r²SCAN run on Cu2AsTe [No. 25] finished: enthalpy of formation = 0.09 eV/atom
GGA-PBE run on Sm2Rh4InPb [No. 123] finished: enthalpy of formation = -0.56 eV/atom
r²SCAN run on B-Nb2O5 [C2/c] finished: enthalpy of formation = -2.89 eV/atom; vs experiment: Nb2O5 (phase not stated): formation enthalpy -1940 kJ/mol (298 K)
r²SCAN run on Ag3Al [No. 221] finished: enthalpy of formation = -0.02 eV/atom
r²SCAN+rVV10 run on CsScF4 [No. 123] finished: enthalpy of formation = -3.93 eV/atom
r²SCAN run on VW4Si2B [I4/mcm] finished: enthalpy of formation = -0.31 eV/atom
r²SCAN+U run on Li2MnCrO4 [No. 12] finished: enthalpy of formation = -2.27 eV/atom
r²SCAN+U run on NaV4O8 [No. 8] finished: enthalpy of formation = -2.44 eV/atom